Simulation summary

We ran BEEF-vdW on rev-vdW-DF2 geometries on an ordered monolayer of the phosphonic acid C18H39O3P (R-PO(OH)2 → RPO3H* + ½ H2, R = octadecyl) on unmodified aluminum (111) (2-molecule cell, 4.15 molecules/nm²) (remark: this kind of calculation missed its lab check; such changes were mostly too negative; a thicker slab binds a little more weakly) and found that its change in work function on coating is -1.68 eV.

When an ordered monolayer of the carboxylic acid C7H6O2 (R-COOH → RCOO* + ½ H2, R = phenyl) on unmodified tantalum (110) (2-molecule cell, 4.35 molecules/nm²) is calculated with optB88-vdW on rev-vdW-DF2 geometries (remark: this kind of calculation missed its lab check; such changes were mostly too negative; noisy by about 0.05 eV; a carboxylate has bent over, and binds through its carbon too), the change in work function on coating is -1.09 eV.

We ran optB88-vdW on rev-vdW-DF2 geometries on an ordered monolayer of the phosphonic acid C18H39O3P (R-PO(OH)2 → RPO3H* + ½ H2, R = octadecyl) on unmodified platinum (111) (2-molecule cell, 4.28 molecules/nm²) (remark: this kind of calculation missed its lab check; such changes were mostly too negative; noisy by about 0.05 eV) and found that its change in work function on coating is -1.84 eV.

When an ordered monolayer of the carboxylic acid C5H10O2 (R-COOH → RCOO* + ½ H2, R = butyl) on unpassivated (001) face of β-Mo₂N (1-molecule cell, 5.54 molecules/nm²) is calculated with optB88-vdW on rev-vdW-DF2 geometries (remark: this kind of calculation missed its lab check; r2SCAN+rVV10's magnetism here may be an artefact; such changes were mostly too negative; noisy by about 0.05 eV), the change in work function on coating is -0.98 eV.

When an ordered monolayer of the amine C12H27N (R-NH2 → RNH2*, R = dodecyl) on unmodified ZrN (100) surface (2-molecule cell, 3.82 molecules/nm²) is calculated with optB88-vdW on rev-vdW-DF2 geometries (remark: this kind of calculation missed its lab check; such changes were mostly too negative; noisy by about 0.05 eV; its size may be too small, as electrons can leak through the layer), the change in work function on coating is -1.10 eV.

We ran optB88-vdW on rev-vdW-DF2 geometries on an ordered monolayer of the amine C4H11N (R-NH2 → RNH2*, R = butyl) on unpassivated (010) face of β-Ga₂O₃ (1-molecule cell, 1.46 molecules/nm²) (remark: this kind of calculation missed its lab check; such changes were mostly too negative) and found that its change in work function on coating (the step in the vacuum level, with no band bending) is -1.18 eV.

When an ordered monolayer of the phosphonic acid C2H7O3P (R-PO(OH)2 → RPO3H* + H*, R = ethyl, H* on a surface anion) on unmodified GaN (101̄0) surface (2-molecule cell, 2.43 molecules/nm²) is calculated with optB88-vdW on rev-vdW-DF2 geometries (remark: this kind of calculation missed its lab check; such changes were mostly too negative; protons moved, so the layer isn't quite the equation's product), the change in work function on coating (the step in the vacuum level, with no band bending) is 0.47 eV.

When an ordered monolayer of the alkyne C14H26 (R-C≡CH → RCC* + ½ H2, R = dodecyl) on unmodified gold (111) (2-molecule cell, 5.49 molecules/nm²) is calculated with optB88-vdW on rev-vdW-DF2 geometries (remark: this kind of calculation missed its lab check; such changes were mostly too negative; noisy by about 0.05 eV; without the herringbone reconstruction), the change in work function on coating is -2.21 eV.